| compound | symmetry | system | method | remark | ΔE_sub [eV] |
|---|---|---|---|---|---|
| MoBaO₄ | #15 | Ca_Mo defect, substituted fraction x = 1/4 | DFT-PBEsol | - | 8.65 |
| 6R-TaSe₂ | #160 | Sb_Se defect (site 2 of 4), substituted fraction x = 1/16 | HSE06+D3(BJ) | - | 2.17 |
| Cu₁₃Pd₂ | #2 | Pt_Pd defect, substituted fraction x = 1/4 | DFT (r2SCAN) | - | -0.22 |
| Cu3AsS4 | P-43m | Nb substituting for Cu, 1 in 12 | DFT-PBEsol | - | -1.10 |
| AlGa₂Ir₃ | #123 | Si_Ga defect, substituted fraction x = 1/8 | DFT-PBEsol | - | -0.04 |
| CsCl-type FeSi | - | Sb_Si defect, substituted fraction x = 1/16 | hybrid DFT (HSE06) | - | 4.54 |
| TiRu3RhAl3 | P4mm | Hf substituting for Ti, 1 in 4 | MACE-MPA-0 (machine-learned potential) | - | 0.28 |
| IrKCs₂O₆ | #225 | F_O defect, substituted fraction x = 1/24 | DFT-PBEsol | doubtful | -2.89 |
| Cu₂MgSiS₂Se₂ | #42 | In_Si defect, substituted fraction x = 1/4 | PET-OMAD-S (machine-learned potential) | - | 0.49 |
| Sn₂BaRb₂Se₄ | #12 | P_Se defect (6-fold site), substituted fraction x = 1/12 | DFT (r2SCAN) | - | 1.95 |
| AlPt₄La₂Si₃ | #21 | In_Si defect (4-fold site), substituted fraction x = 1/9 | DFT (r2SCAN) | - | 0.64 |
| 1T-ZrTe₂ | #164 | K_Zr defect, substituted fraction x = 1/9 | DFT (LDA) | doubtful: it includes the strain energy of another functional's geometry | 2.93 |